DFT results

[PET-OMat-S (machine-learned potential)] Y₂Co₃Al [R3̄m, No. 166]: energy of formation = -0.30 eV per atom
[DFT (r2SCAN)] LaCuAl₆ [P4/mmm, No. 123]: elastic constant C33 = 158.8 GPa, elastic constant C44 = 59.28 GPa, Poisson's ratio (Hill average) = 0.256, longitudinal speed of sound in a polycrystal = 6.096 km/s, transverse speed of sound in a polycrystal = 3.491 km/s, elastic Debye temperature = 431.5 K
[hybrid DFT (HSE06)] Al₄InNPAs₃ [Cm, No. 8]: volume = 20.4 Å³ per atom
[HSE06+D3(BJ)] N₂IBrCl₂ [P1̄, No. 2]: mean electron mass = 1.50 electron masses
[DFT (r2SCAN)] 21R-silicon carbide: theoretical smallest direct gap = 3.372 eV [lab value: SiC (cubic, F-43m): smallest direct gap 6.0 eV (300 K)]
[PBEsol+U] Y₂CuZnP₂O₂ [P4̄m2, No. 115]: volume = 15.2 Å³ per atom
[BEEF-vdW] BaMgZrSe₄ [P4/nbm, No. 125], +2.4% biaxial strain in the (001) plane: volume = 34.9 Å³ per atom
[PET-OMat-S (machine-learned potential)] CaCu₂GaGe [I4mm, No. 107]: bulk modulus = 72 GPa
[DFT (r2SCAN)] Hf₂VTiN₄ [Pmm2, No. 25]: volume = 10.7 Å³ per atom
[DFT-PBEsol] CaMg₂Te₃ [Cmcm, No. 63]: bulk modulus = 36 GPa
[hybrid DFT (HSE06)] CuInSSe [Cc, No. 9]: volume = 23.1 Å³ per atom
[DFT (r2SCAN)] InGa₂AlAs₄ [P3m1, No. 156]: density = 4.991 g/cm³, mean distance to the nearest neighbour = 2.478 Å, lattice constant a = 4.072 Å, lattice constant c = 13.46 Å, mean distance from the As site to its 4 nearest neighbours = 2.505 Å